DFT results

Compound; Symmetry; Case; Method; Result; measured
AuC₂N₃; #63; -; SOGGA; calculated minimum vertical band gap 2.555 eV; -
Hg2Zn3Se4Te; R3m; +1% biaxial strain in the (0001) plane; hybrid DFT (HSE06); "calculated minimum vertical band gap 0.673 eV; strain-induced change in total energy 1.616 meV atom⁻¹; mean biaxial stress (tension positive) 0.959 GPa"; -
NaLiV2S4; P-3m1; on the lattice of NaLiTa2S4; hybrid DFT (HSE06); calculated minimum vertical band gap 0.662 eV; -
InN; F-43m; +1.2% biaxial strain in the (001) plane; hybrid DFT (HSE06); calculated minimum vertical band gap 0.387 eV; unstrained InN (zincblende, F-43m): band gap = 0.61 eV (direct)